Calculated properties

Compound; System; Functional; Remark; O 1s core ionization energy (relative to the vacuum level of the surface with no adsorbate, calibrated using one experimental peak) [eV]; XPS chemical shift of O 1s from the substrate component [eV]; O 1s BE shift from the substrate line (initial-state part only) [eV]; Core-hole screening contribution to the O 1s BE shift relative to the substrate signal [eV]
SiO₂(101) (α-cristobalite, single SiOH: 4.9 nm⁻²); "surface O atom (bonded to Si, and to Al of the adsorbate; 0.3 Å below the adsorbate-free surface's top heavy atom) beside the adsorbed product of the step O-AlMe(OiPr)* + H → O-Al(OiPr)* + CH4 (earlier: AlMe2(OiPr) monomer binds at O-H and loses Me as CH4), surface concentration Γ = 0.61 nm⁻²"; r2SCAN ΔSCF on r2SCAN+rVV10 geometries; "its lab check passed, but had no case like this; the product may have lower forms"; 536.77; -1.20; -0.96; -0.24